We ran optB88-vdW//rev-vdW-DF2 on the reaction WBr5* → WBr4* + Br* on Si-terminated tetragonal WSi2(112) precovered with 4.8 CH3 per nm² (1.24 nm² cell) (remark: the same calculation in rev-vdW-DF2 missed its lab check on clean surfaces' barriers; the surface itself rearranges; the layer rearranges into a higher form than its reference, and a lower one may exist) and found that its forward activation barrier from the adsorbed reactant is 0.22 eV and its transition-state destabilisation relative to the clean surface, both energies referenced to the gas (positive = less stable) is 2.74 eV. When atomic I adsorbed on Si-terminated Mo3Si(110) precovered with 8.9 Cl per nm² (1.35 nm² cell) is calculated with optB88-vdW//rev-vdW-DF2 (remark: the same calculation in rev-vdW-DF2 missed its lab check on clean surfaces; the layer rearranges into a higher form than its reference, and a lower one may exist), the chemisorption or physisorption energy (negative if bound) is -1.05 eV and the change in adsorption energy relative to the clean surface (positive = weaker binding) is 1.50 eV. We ran r²SCAN on an O atom (bonded to 3 Ga; 3.09 Å from the defect) at an O vacancy holding two H (charge 0; as two H on metals; the missing O was bonded to 3 Ga; nearest metals Ga at 1.7 Å, Ga at 2.1 Å, Ga at 2.9 Å, Ga at 3.2 Å and Ga at 3.5 Å) in amorphous form of Ga2O3 (remark: such values missed their lab check; a learned potential made the glass) and found that its ¹⁷O QCC (C_Q) is 4.22 MHz and its electric-field-gradient (EFG) asymmetry η is 0.56. When a pair made of a Li dopant on a Zn site and the F interstitial in IGZO (space group #10) (Ga and Zn ordered in rows, charge +1, spin 3/2, about C1 symmetry, nucleus: F with 1 Li at 1.87 Å, 1 Ga at 1.92 Å and 1 Zn at 1.99 Å, part of the defect, 2.32 Å from the atom with the most spin) is calculated with PBEsol on HSE06 geometries (remark: in a test radical the isotropic part was over 25% off the all-electron value), the ¹⁹F isotropic hyperfine interaction A_iso is 7.98 MHz and the anisotropic ¹⁹F hyperfine constant b (A∥ = a + 2b) is -21.0 MHz. We ran HSE06 on r²SCAN geometries on an O atom (bonded to 1 In and 3 Zn; 2.72 Å from the defect) at an O vacancy holding one H (charge -1; as H on metal; the missing O was bonded to 1 In and 3 Zn; nearest metals Zn at 1.7 Å, In at 1.8 Å, Zn at 2.2 Å, Zn at 2.5 Å and Zn at 3.5 Å) in amorphous In-Ga-Zn oxide (In:Ga:Zn = 1:1:2) (remark: such values missed their lab check; a learned potential made the glass; it may ionize in a larger cell; metals trap two of the electrons, and in HSE06 such forms are almost never as stable as charge +1) and found that its ¹⁷O QCC (C_Q) is -1.76 MHz. When the gas-phase ion-pair formation e⁻ + Mn(SiH3)(CO)5 → Mn(SiH3)(CO)4⁻ + CO⁺ + e⁻ is calculated with PBE0-D3(BJ)//ωB97X-D3(BJ) (remark: not checked against measurements), the thermodynamic threshold energy at 0 K is 13.29 eV. When the gas-phase dissociative electron attachment e⁻ + AcOnBu → CH3CH2CH2CH2O + CH3CO⁻ (parent molecule: butyl acetate) is calculated with CCSD(T)//ωB97X-D3(BJ) (remark: not checked against measurements), the thermodynamic threshold energy at 0 K is 3.84 eV. We ran HSE06 on a Fe dopant on a Si site in zinc-blende Si0.5Ge0.5 (an ordered alloy, charge 0, spin 2, about C3v symmetry, nucleus: Si with 4 Ge at 2.40 to 2.42 Å, 3.88 Å from the atom with the most spin, mean of 3 alike) and found that its net spin within the atom's Voronoi cell is 0.003 electrons, its N_s↑ − N_s↓ in the atom's PAW sphere is 0.001 electrons, its atomic p spin population ρ_p (PAW sphere) is -0.002 electrons and its d-projected spin magnetization within the atom's PAW sphere is 0.001 electrons.